DFT results

- vitreous In2O3, one He atom: rev-vdW-DF2 on r2SCAN+rVV10 geometries (remark: not checked against measurements; a learned potential made the glass) incorporation energy at the lowest-energy site (relative to the isolated gas species, negative if bound, median of 5 supercells) 0.51 eV
- vitreous CaMgSi2O6, one H2O molecule: r2SCAN+rVV10 (remark: not checked against measurements; a learned potential made the glass; for the intact gas, which may also react with the glass) incorporation energy at the lowest-energy site (relative to the isolated gas species, negative if bound, median of 5 supercells) -1.28 eV, ΔE_sol with ZPE (most stable site, relative to the free gas, < 0 if bound, median of 5 cells) -1.18 eV
- vitreous Al2O3, one triplet O2 molecule: rev-vdW-DF2 on r2SCAN+rVV10 geometries (remark: not checked against measurements; a learned potential made the glass; the search can miss sites where the gas takes an electron or reacts) incorporation energy at the lowest-energy site (relative to the isolated gas species, negative if bound, median of 5 supercells) 0.64 eV
- silicon-rich hydrogenated amorphous silicon nitride (SiN:H) with 13% H (modelled as Si52N56H16), one NH3 molecule: r2SCAN+rVV10 (remark: not checked against measurements; the glass is a bond-switching model; for the intact gas, which may also react with the glass) incorporation energy at the lowest-energy site (relative to the isolated gas species, negative if bound, median of 5 supercells) -0.59 eV, ΔE_sol with ZPE (most stable site, relative to the free gas, < 0 if bound, median of 5 cells) -0.42 eV
- vitreous ZnSnO3, one H2 molecule: r2SCAN+rVV10 (remark: not checked against measurements; a learned potential made the glass; for the intact gas, which may also react with the glass; in some cells a lower site may be missing) incorporation energy at the lowest-energy site (relative to the isolated gas species, negative if bound, median of 3 supercells) 0.26 eV, ΔE_sol with ZPE (most stable site, relative to the free gas, < 0 if bound, median of 3 cells) 0.41 eV
- amorphous GeSe2, one CH4 molecule: rev-vdW-DF2 on r2SCAN+rVV10 geometries (remark: not checked against measurements; a learned potential made the glass; in some cells counted from a lower form of the glass) incorporation energy at the lowest-energy site (relative to the isolated gas species, negative if bound, median of 5 supercells) -0.24 eV